Computed values

formula; system; method; remark; result
diamond (carbon); Sc_C defect, charge -1, atom: C with 3 C at 1.48 Å and 1 Sc at 1.91 Å, 1.9 Å from the defect; PBEsol ΔSCF on r2SCAN geometries; "such values missed their lab check; one k-point can split like atoms by about 0.3 eV"; C 1s core-level shift relative to the perfect crystal -3.47 eV
amorphous Al2O3 with 7.2 OH groups/nm²; "C atom (in a molecule with no bond to the surface; bonded to H, N and 2 C; one of 2 alike) of intact adsorbed SiH3(NiPr2), adsorbed at an areal density of 0.90/nm²"; r2SCAN ΔSCF on r2SCAN+rVV10 geometries; "not checked against measurements; one small patch, and a learned potential made the glass; the surface is metastable, as it has a lower form"; "core-level C 1s binding-energy shift (relative to C bonded to H, N and 2 C in gaseous SiH3(NiPr2)) -0.45 eV; initial-state part of the C 1s shift (relative to C bonded to H, N and 2 C in gaseous SiH3(NiPr2)) 0.41 eV; final-state (screening) part of the C 1s shift (relative to C bonded to H, N and 2 C in gaseous SiH3(NiPr2)) -0.86 eV"
OH-terminated α-cristobalite SiO2(101) bearing 4.9 single Si–OH groups per square nanometer; "C atom (in a molecule with no bond to the surface; bonded to H, 2 C and Zr; one of 5 alike) of intact adsorbed ZrCp(NMe2)3, adsorbed at an areal density of 0.61/nm²"; HSE06 ΔSCF on r2SCAN+rVV10 geometries; "not checked against measurements; at best metastable, as a reacted form is lower"; C 1s ΔBE relative to C bonded to H, 2 C and Zr in gaseous CpZr(NMe2)3 0.42 eV
hydroxylated bixbyite In2O3(111) substrate with 3.4 × 10¹⁴ bridging OH groups/cm²; "C atom (in CHO2; bonded to H and 2 O) of reacted HCOOH (split into CHO2 (on In) and H (on O)), adsorbed at an areal density of 0.56/nm²"; HSE06 ΔSCF on r2SCAN+rVV10 geometries; "not checked against measurements; other products may be lower; less sure, as electrons probably drifted into a level that the hole pulls down"; C 1s XPS peak shift on the binding-energy scale (zero at C bonded to H and 2 O in gas-phase HCOOH) -2.52 eV
adsorbate-free Cu(111); "C atom (bonded to 3 H and Si; one of 3 alike) of intact adsorbed trimethyl(pyrrolidino)silane, adsorbed at an areal density of 0.67/nm²"; PBEsol ΔSCF on r2SCAN+rVV10 geometries; not checked against measurements; core-level C 1s binding-energy shift (relative to C bonded to 3 H and Si in gaseous SiMe3(NC4H8), after adding the adsorbate-free surface's work function) -0.80 eV
SiO2 on the polar faces of 4H-SiC; "C atom (bonded to 3 C at 1.55 to 1.57 Å; 0.5 Å from the defect's centre; 6.6 Å into the 4H-SiC from the interface at the C face (000-1) of 4H-SiC) at a Si vacancy (charge +1; spin moment 1 μB; 6.4 Å into the 4H-SiC from the interface at the C face (000-1) of 4H-SiC) in a stack"; r2SCAN ΔSCF on HSE06 geometries; "atoms' shifts narrowly missed their lab check; one small model of the interface; the mean of any spin-split line; atoms move off their sites"; ΔBE (C 1s, same atom, with defect minus without) 2.60 eV
fluorinated monoclinic HfO2(-111) surface (18.3 F/nm²); C atom (bonded to 3 H and C) of intact adsorbed BuSH, adsorbed at an areal density of 0.76/nm²; PBEsol ΔSCF on r2SCAN+rVV10 geometries; "not checked against measurements; the surface is metastable, as it has a lower form; a bond of the surface opens"; core-level C 1s binding-energy shift (relative to C bonded to 3 H and C in gaseous BuSH) -0.36 eV
clean (110)-oriented InAs surface; "C atom (in CH3; bonded to 3 H, and to In of the surface) of the adsorbed product of the step InMe3 → InMe2* + Me*, adsorbed at an areal density of 0.64/nm²"; r2SCAN ΔSCF on r2SCAN+rVV10 geometries; "not checked against measurements; the product may have lower forms"; "C 1s XPS chemical shift vs. gas-phase In(CH3)3 (C bonded to 3 H and In) -1.58 eV; C 1s ΔE_i, initial-state part, relative to C bonded to 3 H and In in gaseous TMIn 0.33 eV; final-state contribution to the C 1s core-level shift vs. C bonded to 3 H and In in gas-phase InMe3 -1.91 eV"
amorphous InGaZnO4 with 6.9 OH groups/nm²; "C atom (in a molecule with no bond to the surface; bonded to H, 2 C and Ru; one of 8 alike) of intact adsorbed Ru(EtCp)2, adsorbed at an areal density of 0.86/nm²"; HSE06 ΔSCF on r2SCAN+rVV10 geometries; "not checked against measurements; one small patch, and a learned potential made the glass; the surface is metastable, as it has a lower form"; core-level C 1s binding-energy shift (relative to C bonded to H, 2 C and Ru in gaseous Ru(EtCp)2, a mean over 8 such atoms) -0.52 eV
hydroxylated anatase TiO2(001), with 4.7 terminal OH per nm²; "C atom (bonded to 3 H and In; one of 3 alike) of intact adsorbed InMe3, coverage 0.78 per nm²"; HSE06 ΔSCF on r2SCAN+rVV10 geometries; "not checked against measurements; the real surface's full reconstruction is left out"; C 1s XPS chemical shift vs. gas-phase In(CH3)3 (C bonded to 3 H and In) -0.84 eV
adsorbate-free Ru(0001); C atom (bonded to H and 2 C, and to 2 Ru of the surface) of intact adsorbed Mo(C6H6)2, adsorbed at an areal density of 0.99/nm²; r2SCAN ΔSCF on r2SCAN+rVV10 geometries; "not checked against measurements; partly dissociated, with a bond stretched by over 18%; at best metastable, as a reacted form is lower"; "core-level C 1s binding-energy shift (relative to C bonded to H, 2 C and Mo in gaseous Mo(C6H6)2, after adding the adsorbate-free surface's work function) -0.23 eV; initial-state part of the C 1s shift (relative to C bonded to H, 2 C and Mo in gaseous Mo(C6H6)2, after adding the adsorbate-free surface's work function) 2.32 eV; final-state (screening) part of the C 1s shift (relative to C bonded to H, 2 C and Mo in gaseous Mo(C6H6)2, after adding the adsorbate-free surface's work function) -2.55 eV"
β-Si3N4(10-10) surface with 4.5 NH2 and 4.5 NH groups per nm²; "C atom (bonded to 3 H and Al; C-Al 1.98 Å) of intact adsorbed AlMe3, adsorbed at an areal density of 0.76/nm²"; HSE06 ΔSCF on r2SCAN+rVV10 geometries; not checked against measurements; ΔBE(C 1s) vs. C bonded to 3 H and Al in AlMe3(g) -2.16 eV
bare RuAl(110); C atom (bonded to H, 2 C and Pt, and to Al of the surface) of intact adsorbed Pt(MeCp)Me3, coverage 1.00 per nm²; RPBE ΔSCF on r2SCAN+rVV10 geometries; "not checked against measurements; partly dissociated, with a bond stretched by over 18%; at best metastable, as a reacted form is lower"; core-level C 1s binding-energy shift (relative to C bonded to H, 2 C and Pt in gaseous Pt(MeCp)Me3, 1.42, 1.43 and 2.33 Å from its heavy neighbours, after adding the adsorbate-free surface's work function) -1.64 eV
4H-silicon carbide; Cl_C-Be_Si associate, 4H polytype, charge +1, on the C site with 4 Si at 1.89 Å and the Si site with 4 C at 1.89 to 1.90 Å, atom: C with 1 Be at 1.80 Å and 3 Si at 1.85 Å, 1.8 Å from the defect; PBEsol ΔSCF on r2SCAN geometries; such values missed their lab check; "C 1s BE shift referenced to the same crystallographic site in the pristine host -0.44 eV; C 1s core-level shift with respect to the site-averaged pristine bulk value -0.41 eV"
clean (10-10)-oriented AlN surface; "C atom (in C9H24HfN3; bonded to 3 H and N; C-N 1.47 Å) of reacted Hf(NEtMe)4 (split into C9H24HfN3 (on Al and N) and C3H8N (on Al)), adsorbed at an areal density of 0.59/nm²"; PBEsol ΔSCF on r2SCAN+rVV10 geometries; "not checked against measurements; other products may be lower"; C 1s binding-energy shift relative to gas-phase Hf(NEtMe)4 (C bonded to 3 H and N), averaged over 4 atoms of this kind -0.54 eV
NH-terminated TiN(111) (1 ML of NH on the sites of the next N layer); "C atom (in C6H18N3Ti; bonded to 3 H and N; one of 2 alike) of the adsorbed product of the step N-Ti(NEtMe)3* + NH3 → N-Ti(NH2)(NEtMe)2* + HNEtMe (earlier: Ti(NEtMe)4 binds at N-H and loses NEtMe as HNEtMe), adsorbed at an areal density of 1.08/nm²"; r2SCAN ΔSCF on r2SCAN+rVV10 geometries; "not checked against measurements; an idealized termination; the product may have lower forms; the hole is probably overscreened in this small cell"; "core-level C 1s binding-energy shift (relative to C bonded to 3 H and N in gaseous Ti(NEtMe)4, a mean over 4 such atoms, after adding the adsorbate-free surface's work function) -2.38 eV; final-state (screening) part of the C 1s shift (relative to C bonded to 3 H and N in gaseous Ti(NEtMe)4, a mean over 4 such atoms, after adding the adsorbate-free surface's work function) -1.51 eV"
clean (110)-oriented NiAl surface; "C atom (bonded to 3 H and C; 4.0 Å above the adsorbate-free surface's top heavy atom) of intact adsorbed iPrOH, adsorbed at an areal density of 1.08/nm²"; PBEsol ΔSCF on r2SCAN+rVV10 geometries; "not checked against measurements; the hole is probably overscreened in this small cell; a charge-transfer final state, so the main line may lie higher"; core-level C 1s binding-energy shift (relative to C bonded to 3 H and C in gaseous iPrOH, a mean over 2 such atoms, after adding the adsorbate-free surface's work function) 0.07 eV
unpassivated germanium (100) in the p(2×2) tilted-dimer structure; "C atom (bonded to H, 2 C and Zr; one of 5 alike) of intact adsorbed ZrCp(NMe2)3, adsorbed at an areal density of 0.78/nm²"; r2SCAN ΔSCF on r2SCAN+rVV10 geometries; "not checked against measurements; less sure, as electrons probably drifted into a level that the hole pulls down"; "C 1s ΔBE relative to C bonded to H, 2 C and Zr in gaseous CpZr(NMe2)3 1.03 eV; final-state (screening) part of the C 1s shift (relative to C bonded to H, 2 C and Zr in gaseous ZrCp(NMe2)3) -1.31 eV"
clean C54-TiSi2(001) slab; C atom (bonded to 2 C and 2 Co) of intact adsorbed dicobalt hexacarbonyl tert-butylacetylene, adsorbed at an areal density of 0.64/nm²; RPBE ΔSCF on r2SCAN+rVV10 geometries; "not checked against measurements; the thin slab distorts; the surface is metastable, as it has a lower form; partly dissociated, with a bond stretched by over 18%"; core-level C 1s binding-energy shift (relative to C bonded to 2 C and 2 Co in gaseous CCTBA, after adding the adsorbate-free surface's work function) -2.92 eV
clean (10-10)-oriented GaN surface; C atom (bonded to 2 O, and to N of the surface) of intact adsorbed CO2, adsorbed at an areal density of 1.01/nm²; r2SCAN ΔSCF on r2SCAN+rVV10 geometries; "not checked against measurements; less sure, as electrons probably drifted into a level that the hole pulls down"; "XPS chemical shift of C 1s vs. C bonded to 2 O in CO2(g) -3.91 eV; final-state effect on the C 1s core-electron binding energy shift from C bonded to 2 O in gaseous CO2 -3.52 eV"
Cl–Si(100)(2×1) with one Si–Cl bond per dimer atom; "C atom (in C13H17HfO; bonded to 3 C and Hf; one of 2 alike) of reacted Hf(MeCp)2Me(OMe) (split into C13H17ClHfO (with Cl from the slab, with no bond to the surface) and CH3 (on Si)), adsorbed at an areal density of 0.42/nm²"; PBEsol ΔSCF on r2SCAN+rVV10 geometries; "not checked against measurements; other products may be lower"; core-level C 1s binding-energy shift (relative to C bonded to 3 C and Hf in gaseous Hf(MeCp)2Me(OMe)) -0.52 eV
rutile SnO2(110) bearing terminal and bridging OH at 4.7 and 4.7 nm⁻² respectively; "C atom (in C4H10Ga; bonded to 3 H and C; one of 2 alike) of the adsorbed product of the step O-H* + GaEt3 → O-GaEt2* + C2H6, adsorbed at an areal density of 0.78/nm²"; r2SCAN ΔSCF on r2SCAN+rVV10 geometries; "not checked against measurements; the product may have lower forms"; "C 1s core-level shift with respect to C bound to 3 H and one C in gas-phase triethylgallium -0.83 eV; initial-state part of the C 1s shift (relative to C bonded to 3 H and C in gaseous GaEt3) 0.15 eV; relaxation (final-state) contribution to the C 1s core-level shift relative to C bonded to 3 H and C in gaseous Ga(C2H5)3 -0.98 eV"
adsorbate-free Co(0001); "C atom (bonded to 3 H and C; one of 3 alike) of intact adsorbed tBuCOOH, adsorbed at an areal density of 1.19/nm²"; r2SCAN ΔSCF on r2SCAN+rVV10 geometries; "not checked against measurements; the hole is probably overscreened in this small cell; a charge-transfer final state, so the main line may lie higher"; "core-level C 1s binding-energy shift (relative to C bonded to 3 H and C in gaseous tBuCOOH, a mean over 3 such atoms, after adding the adsorbate-free surface's work function) 0.39 eV; final-state (screening) part of the C 1s shift (relative to C bonded to 3 H and C in gaseous tBuCOOH, a mean over 3 such atoms, after adding the adsorbate-free surface's work function) -1.00 eV"
adsorbate-free Rh(111); "C atom (in C3NiO3; bonded to O and Ni) of the adsorbed product of the step Ni(CO)4 → Ni(CO)3* + CO*, adsorbed at an areal density of 1.01/nm²"; r2SCAN ΔSCF on r2SCAN+rVV10 geometries; "not checked against measurements; the product may have lower forms"; "C 1s BE shift (adsorbate-free surface WF added, ref. C bound to O and Ni in Ni(CO)4 gas) -2.98 eV; initial-state part of the C 1s shift (relative to C bonded to O and Ni in gaseous Ni(CO)4, after adding the adsorbate-free surface's work function) -0.27 eV; final-state (screening) part of the C 1s shift (relative to C bonded to O and Ni in gaseous Ni(CO)4, after adding the adsorbate-free surface's work function) -2.71 eV"